{"formula": "WPtPd2Si4 (tungsten platinum palladium silicide)", "sg": "Pm", "xc": "PET-OMat-S (machine-learned potential)", "modulus of rigidity (Hill average) [GPa]": 59.35, "Young's modulus (Voigt–Reuss–Hill average) [GPa]": 158.3, "Poisson's ratio (Voigt–Reuss–Hill average)": 0.334, "polycrystalline longitudinal sound velocity [km/s]": 4.962, "polycrystalline transverse sound velocity [km/s]": 2.479, "Debye temperature derived from elastic moduli [K]": 334.8}